Crystal; Space group; Case; Method; Remark; Result
FePtPd2Ni4; Pmmm; Ga_Ni (next to 4 Ni, 4 Pd and 4 Pt), substituted fraction x = 1/16; DFT-PBEsol; doubtful; net spin magnetisation per cell 24.68 μB
MgCr5Se8; I-4m2; Mo_Cr (4-fold site), substituted fraction x = 1/10; WC; -; "net spin magnetisation per cell 31.93 μB; largest on-site spin moment 3.371 μB"
BiTaO4; P-1; Ni_Ta (site 1 of 2), substituted fraction x = 1/4; r2SCAN+rVV10; -; "net spin magnetisation per cell 1 μB; largest on-site spin moment 0.260 μB"
ordered InP0.5As0.5; P3m1; Si_P (site 3 of 4), substituted fraction x = 1/12; AM05; doubtful; "net spin magnetisation per cell 0.005 μB; largest on-site spin moment 0.001 μB"
LaTaO4; Cmc21; Te substituting for Ta, 12.5% Te; DFT-PBEsol; -; "net spin magnetisation per cell 1 μB; largest on-site spin moment 0.141 μB"
K2Li2RhO4; C2/m; Na_Li, x_Na = 12.5%; DFT-PBEsol; -; "net spin magnetisation per cell 4 μB; largest on-site spin moment 0.588 μB"
SrSnTeO6; P312; In substituting for Sn, 1 in 6; PBEsol+D3(BJ); -; "net spin magnetisation per cell 1 μB; largest on-site spin moment 0.088 μB"
sulphotsumoite (Bi3Te2S); -; W_Bi (next to 3 S), x_W = 16.7%; rVV10; doubtful: the moment doesn't fit the electron count, so bands are partly filled on this k-mesh; "net spin magnetisation per cell 1.408 μB; largest on-site spin moment 1.083 μB"
La2Zr2O7; Fd-3m; C_O (next to 4 La), substituted fraction x = 1/28; AM05; -; "net spin magnetisation per cell 1.999 μB; largest on-site spin moment 0.707 μB"
Sr3Ti2SnO9; P-3m1; neutral Ti_Sr (site 1 of 2), cell size N_atoms = 30; vdW-DF-cx+U+SOC; -; "net spin magnetisation per cell 1.998 μB; largest on-site spin moment 1.703 μB; magnitude of the largest atomic orbital magnetic moment 0.039 μB"
ordered Mg0.25Cd0.75Se; P3m1; Sb_Se (site 1 of 4), substituted fraction x = 1/16; mTASK; doubtful: the moment doesn't fit the electron count, so bands are partly filled on this k-mesh; "net spin magnetisation per cell 0.776 μB; largest on-site spin moment 0.222 μB"
gurimite (Ba3V2O8); -; Zr_Ba (6-fold site), x_Zr = 8.33%; DFT-PBEsol; -; net spin magnetisation per cell 2 μB
ordered ZnS0.125Se0.875; P3m1; neutral Vac_Zn (site 1 of 8), cell size N_atoms = 48; SOGGA11; doubtful: the moment doesn't fit the electron count, so bands are partly filled on this k-mesh; "net spin magnetisation per cell 0.613 μB; largest on-site spin moment 0.064 μB"
Cs4NiAs2; R-3m; neutral Vac_Cs (4-fold site), cell size N_atoms = 28; DFT-PBEsol; -; "net spin magnetisation per cell 7 μB; largest on-site spin moment 0.809 μB"
stannite Cu2CdSnS4; I-42m; As_Cd, substituted fraction x = 1/4; DFT-HSE06; doubtful; "net spin magnetisation per cell 0.250 μB; largest on-site spin moment 0.045 μB"
NaBaBO3; C2/m; H_O (site 1 of 2), substituted fraction x = 1/24; TM; -; "net spin magnetisation per cell 1 μB; largest on-site spin moment 0.132 μB"
2H-WTe2; P63/mmc; Sn substituting for Te, 1 in 16; TM; doubtful; "net spin magnetisation per cell 0.203 μB; largest on-site spin moment 0.025 μB"
SrCa2Te3; P-3m1; Sb_Te (next to 3 Ca and 3 Sr), substituted fraction x = 1/12; r2SCAN+D3(BJ); doubtful: the moment doesn't fit the electron count, so bands are partly filled on this k-mesh; "net spin magnetisation per cell 0.883 μB; largest on-site spin moment 0.415 μB"
Cs2TeI4; I4/mmm; Sb_Te, substituted fraction x = 1/4; DFT-r2SCAN; -; "net spin magnetisation per cell 1 μB; largest on-site spin moment 0.527 μB"
ilmenite-type ZnTiO3; R-3; As_Ti, substituted fraction x = 1/8; DFT-r2SCAN; -; "net spin magnetisation per cell 1 μB; largest on-site spin moment 0.181 μB"
MnB2TiO6; R-3; neutral Ti-on-Mn antisite, 40-atom cell; DFT-r2SCAN; -; "net spin magnetisation per cell 17 μB; largest on-site spin moment 4.383 μB"
Ti3Si5C8; Pm; Al_Si (site 4 of 5), substituted fraction x = 1/10; DFT-r2SCAN; -; "net spin magnetisation per cell 1 μB; largest on-site spin moment 0.223 μB"
M-type YTaO4; -; Li_Ta, substituted fraction x = 1/8; TASK; -; "net spin magnetisation per cell 3.99 μB; largest on-site spin moment 0.754 μB"
Mg2SiO4; Fddd; In_Si, substituted fraction x = 1/4; AM05; -; "net spin magnetisation per cell 0.999 μB; largest on-site spin moment 0.112 μB"
stannite-type Cu2CdSiTe4; -; Mn_Cu, substituted fraction x = 1/8; TM; doubtful: the moment doesn't fit the electron count, so bands are partly filled on this k-mesh; "net spin magnetisation per cell 4.37 μB; largest on-site spin moment 3.981 μB"
TeSO4; Cc; F_O (site 2 of 4), substituted fraction x = 1/16; DFT-PBEsol; -; "net spin magnetisation per cell 1 μB; largest on-site spin moment 0.180 μB"
post-perovskite MgGeO3; Cmcm; Fe_Ge, substituted fraction x = 1/6; DFT-r2SCAN; -; "net spin magnetisation per cell 4 μB; largest on-site spin moment 3.274 μB"
ordered SnS0.8Se1.2; P3m1; Sb_Sn (site 4 of 5), substituted fraction x = 1/15; TPSSh; doubtful; "net spin magnetisation per cell 0.500 μB; largest on-site spin moment 0.076 μB"
RbLiZnSe2; I-4m2; neutral Zn vacancy, 25-atom cell; PBEsol+D3(BJ); doubtful: the moment doesn't fit the electron count, so bands are partly filled on this k-mesh; "net spin magnetisation per cell 1.781 μB; largest on-site spin moment 0.220 μB"
beta-CuCNS; P63mc; Pd_Cu, substituted fraction x = 1/8; DFT-r2SCAN; doubtful: the moment doesn't fit the electron count, so bands are partly filled on this k-mesh; "net spin magnetisation per cell 0.500 μB; largest on-site spin moment 0.193 μB"
Rb2CdNiF6; Fm-3m; In substituting for Ni, 1 in 4; DFT-PBEsol; not the ground state; "net spin magnetisation per cell 5.074 μB; largest on-site spin moment 1.500 μB"
KB2SbO6; R-3; neutral Cu_i, cell size N_atoms = 40; BEEF-vdW; doubtful: the moment doesn't fit the electron count, so bands are partly filled on this k-mesh; "net spin magnetisation per cell 0.552 μB; largest on-site spin moment 0.068 μB"